{"formula": "YPdAl", "sg": "Pnma", "case": "(001) surface, 11.5 Å film", "xc": "HSE06 hybrid DFT", "work function [eV]": 3.24}
{"formula": "Sc3GaO", "case": "(110) film, about 13 Å thick (on the ordered crystal's own axes), with In for the outermost Sc", "xc": "r2SCAN meta-GGA", "work function [eV]": 4.09}